First-principles data

Within r2SCAN with semicore states, an O atom (bonded to 3 In and 1 Zn at 1.95 to 2.21 Å) in amorphous InGaZnO4 (cooled at 3 K/ps) (defect-free, quenched sample 5) (remark: such values missed their lab check; a learned potential made the glass) is found to have a quadrupole coupling C_Q of ¹⁷O of -1.84 MHz.

Within HSE06 on r2SCAN geometries, an O atom (bonded to 2 In and 1 Ga; to 3 In and 1 Ga without the defect; 2.85 Å from the defect) at an O vacancy (charge 0; the missing O was bonded to 2 In and 1 Ga; nearest metals Ga at 1.6 Å, In at 2.0 Å, In at 2.2 Å, Ga at 3.0 Å and In at 3.5 Å) in amorphous indium gallium oxide with an atomic In:Ga ratio of 3:1 (remark: such values missed their lab check; a learned potential made the glass) is found to have a quadrupole coupling C_Q of ¹⁷O of 3.57 MHz.

Within LAK on r2SCAN geometries, an O atom (bonded to 2 In and 2 Zn; 2.51 Å from the defect) at an O vacancy (charge +2; the missing O was bonded to 1 In and 3 Zn; nearest metals Zn at 2.0 Å, Zn at 2.0 Å, Zn at 2.3 Å, In at 2.4 Å and In at 3.3 Å) in In-Ga-Zn oxide (amorphous, 1:1:2 metal atomic ratio) (remark: such values missed their lab check; a learned potential made the glass; includes a lasting rearrangement of the glass) is found to have a quadrupole coupling C_Q of ¹⁷O of 1.93 MHz.